First-principles data

| formula | functional | remark | second-lowest directional hopping barrier for surface diffusion [eV] |
|---|---|---|---|
| isolated Y atom adsorbed on the bare (101) facet of anatase TiO<sub>2</sub> | PBEsol | the same calculation in r2SCAN+rVV10 missed its lab check on barriers; the adatom is metastable, as it's lower once it enters or rearranges the surface; it may sink or react before it hops; the saddle lies beneath the surface | 2.744 |